Sn2GeN4 (Fd-3m)
functional: an estimate of the branch point (r²SCAN)
branch-point energy E_BP above the valence-band edge: 1.50 eV

tetragonal In2MgGeN4 (I-42m)
functional: an estimate of the branch point (r²SCAN)
branch-point energy E_BP above the valence-band edge: 1.70 eV

orthorhombic Cd3TeS2 (Fdd2)
functional: an estimate of the branch point (r²SCAN+rVV10)
branch-point energy E_BP above the valence-band edge: 1.11 eV